Simulation summary

formula	symmetry	system	method	remark	result
Ca2MnSbO6	C2/m	applied [001]–[010] shear of +3.6%	r2SCANh	not the ground state	net moment 0.4 μB per atom
CoPt2Pd3	R32	-	rev-vdW-DF2	-	computed band gap 0.0 eV